We ran TASK on r2SCAN geometries on Nb_Ge-doped rutile-type GeO$_{2}$ (P42/mnm) at 4.17% Ge-site occupancy (1.5×10^21 cm^-3) (periodic charge-neutral doping, pristine r2SCAN lattice constants, SOC not included) (remark: not checked against measurements) and found that its calculated mean energy of the majority-spin Nb d level in the gap above the valence band edge is 2.75 eV, its calculated E$_{min}$(Nb d, majority spin, gap) − E$_{VBM}$ is 2.74 eV, its calculated upper edge of the majority-spin Nb d in-gap level relative to the VBM is 2.76 eV, its filling of the majority-spin Nb d level in the gap is 100 % and its Nb-projected weight of the spin-majority Nb d gap state is 80 %.